* tetragonal Ta₂InO₄F₃ (P4mm, tetragonal): HSE06 calculated band gap E_g 2.59 eV
* HfW2O8 (P-31c): HSE06 calculated band gap E_g 5.05 eV
* triclinic N₂H₈K₁₀NaZn₆RhF₂₈ (P1, triclinic): r2SCAN+rVV10 magnetization M 0.00 Bohr magnetons per atom
* cubic Sn₂Rb₂S₃ (I2₁3, cubic): full matrix elements in PBEsol, on HSE06's bands μ_n computed using full matrix elements 40 cm2/V·s, full-matrix-element hole mobility 68 cm2/V·s
* orthorhombic CdCuKTe₂ (Pnma, orthorhombic), temperature: 300: Boltzmann equation in PET-MAD, on a structure that the potential relaxed and DFT didn't avg. phonon linewidth/frequency (300 K, BTE, ML potential) 39.05 %
* monoclinic NF₇C (P2₁/c, monoclinic): the Bethe-Salpeter equation for an X-ray absorption spectrum (on r2SCAN's bands) X-ray absorption cross section at the first maximum of the nitrogen K edge from the Bethe–Salpeter equation 24.65 Mb
* hexagonal Pt₃V (P6₃/mmc, hexagonal), (202̄1) facet: r2SCAN WF 5.06 eV
* GeSe (P63mc), wavelength: 248: HSE06 with independent particles optical absorption coefficient at 248 nm (HSE06 bands) 80.20 per μm, electronic dielectric constant ε_∞ (HSE06, IPA) 5.84